Calculated properties

r²SCAN-D4//ωB97X-D3(BJ) run on gas-phase dissociation VH(vinyl)3 → V(vinyl)3 + H (remark: not checked against measurements) finished: bond dissociation energy at 0 K = 2.10 eV
ωB97M-V//ωB97X-D3(BJ) run on gas-phase dissociation SbH2(NEt2) → SbH(NEt2) + H (remark: not checked against measurements) finished: bond dissociation energy at 0 K = 2.62 eV
PBE0-D3(BJ)//ωB97X-D3(BJ) run on gas-phase dissociation MnCp(CO)(NCMe) → Mn(CO)(NCMe) + Cp, NCMe: acetonitrile (remark: not checked against measurements; a ground state's spin is unsure) finished: bond dissociation energy at 0 K = 2.86 eV
B2GP-PLYP-D3(BJ)//ωB97X-D3(BJ) run on gas-phase fragmentation AsH2(hmds) → AsH2 + hmds, hmds: bis(trimethylsilyl)amido (remark: not checked against measurements) finished: bond dissociation energy at 0 K = 3.00 eV
r²SCAN-D4//ωB97X-D3(BJ) run on gas-phase dissociation RhCp(NCMe) → RhCp + MeCN, NCMe: acetonitrile (remark: not checked against measurements) finished: bond dissociation energy at 0 K = 1.92 eV
B2GP-PLYP-D3(BJ)//ωB97X-D3(BJ) run on the gas-phase dissociation CrO2(OEt)2 → CrO(OEt)2 + O (remark: not checked against measurements; the double hybrid and the other functionals disagree; spin-contaminated) finished: bond dissociation energy at 0 K = 6.47 eV
PBE0-D3(BJ)//ωB97X-D3(BJ) run on gas-phase dissociation W(CO)5(py) → W(CO)4(py) + CO, py: pyridine (remark: not checked against measurements) finished: bond dissociation energy at 0 K = 1.90 eV
PBE0-D3(BJ)//ωB97X-D3(BJ) run on the gas-phase dissociation SnH3(hmds) → SnH2(hmds) + H, hmds: bis(trimethylsilyl)amido (remark: not checked against measurements) finished: bond dissociation energy at 0 K = 3.00 eV
r²SCAN-D4//ωB97X-D3(BJ) run on gas-phase dissociation Co(vtms)(CO)(NO) → Co(vtms)(NO) + CO, vtms: vinyltrimethylsilane (remark: not checked against measurements) finished: bond dissociation energy at 0 K = 2.01 eV
PBE0-D3(BJ)//ωB97X-D3(BJ) run on the gas-phase dissociation Fe(CO)4(PMe3) → Fe(CO)4 + PMe3 (remark: not checked against measurements; the double hybrid and the other functionals disagree; a ground state's spin is unsure) finished: bond dissociation energy at 0 K = 2.09 eV
CCSD(T)//ωB97X-D3(BJ) run on gas-phase dissociation MoCpBr2 → MoBr2 + Cp (remark: not checked against measurements) finished: bond dissociation energy at 0 K = 4.03 eV
r²SCAN-D4//ωB97X-D3(BJ) run on gas-phase dissociation Hf(OMe)4(SMe2) → Hf(OMe)4 + Me2S (remark: not checked against measurements) finished: bond dissociation energy at 0 K = 0.43 eV
r²SCAN-D4//ωB97X-D3(BJ) run on gas-phase dissociation Cr(CO)5(SMe2) → Cr(CO)5 + Me2S (remark: not checked against measurements) finished: bond dissociation energy at 0 K = 1.49 eV
r²SCAN-D4//ωB97X-D3(BJ) run on the gas-phase dissociation BMe2(acac) → BMe(acac) + CH3, acac: acetylacetonato (remark: not checked against measurements) finished: bond dissociation energy at 0 K = 2.03 eV
CCSD(T)//ωB97X-D3(BJ) run on gas-phase reaction AlF3(C5H5N) → AlF3 + C5H5N, py: pyridine (remark: not checked against measurements) finished: bond dissociation energy at 0 K = 1.84 eV
CCSD(T)//ωB97X-D3(BJ) run on gas-phase dissociation AcOnBu → CH3CH2CH2CH2OCO + CH3, parent molecule: butyl acetate (remark: not checked against measurements) finished: bond dissociation energy at 0 K = 3.99 eV